Calculated properties

Calculations on vanadium (V, which isn't a vacancy) on Si's site in 4H-SiC in P63mc (4H polytype, charge -1, spin 1, on the quasi-cubic site of Si, about C3v symmetry, nucleus: V with 4 C at 2.02 to 2.06 Å, part of the defect and with the most spin) with DD-PBE0 on HSE06 geometries (remark: transition-metal guests' couplings missed their lab check; the orbital term is left out, and may be large) yield a Fermi contact contribution to the ⁵¹V hyperfine coupling of -66.8 MHz and a b(⁵¹V) (A∥ = a + 2b) of 6.45 MHz.
With DFT-HSE06, we obtain for a vanadium atom occupying a Zr lattice site in m-ZrO₂ (charge 0, spin 1/2, about C1 symmetry, nucleus: V with 6 O at 1.76 to 2.35 Å, part of the defect and with the most spin) (remark: transition-metal guests' couplings missed their lab check; the orbital term is left out, and may be large) a Fermi contact contribution to the ⁵¹V hyperfine coupling of -126 MHz and a b(⁵¹V) (A∥ = a + 2b) of -109 MHz.